Computed values

Al2SeS (space group P-3m1) was studied in DFT (LDA), where its average volume per atom equals 22.4 Å³/atom. YAlSe3 (space group P63/mmc) was studied in DFT-PBE (remark: doubtful: it includes the strain energy of another functional's geometry), where its energy per atom referenced to the Imma structure equals -54.53 meV/atom.